Compound  Symmetry  System  Method  Calculated bandgap energy [eV]
Mg3Ir2PdIn3  #189  (10-10) facet, 6.6 Å film  r2SCAN  0.00
LuLi2Ag3  #164  -  HSE06  0.00
RhCoCu2Al6  #156  -  HSE03  0.00
MoMnAs  #216  -  HSE06  0.00
Pd3Te2  #155  (0001) facet, 7.9 Å film  HSE06  0.00
MgZnS2  P3m1  -  GW (G0W0@r2SCAN)  4.21
PtSe4  #14  -  r2SCAN+D3(BJ)  0.00
TiAu2Cu  P4/mmm  (110) surface, 6.3 Å film  PBEsol+DMFT  0.00
K4BiSb3S4Se4  #8  -  r2SCAN0  2.22
Ag2SiSe3  #36  (010) facet, 10.8 Å film  HSE06  2.08
Sc4RhPd2Ag  #166  -  r2SCAN  0.00
Ti5Cu2Ni  #139  -  WC  0.00
Nb3WMo8  Immm  (001) surface, 9.5 Å film  r2SCAN  0.00
Pd5Au  #12  -  HSE12s  0.00
Ca2Ir2In  -  slab model of the (100) surface, about 10 Å thick (on the ordered crystal's own axes), with Y for the outermost Ca  GAM  0.00
Mg2SeTe  P4/mmm  (110) surface, 8.6 Å film  r2SCAN  1.71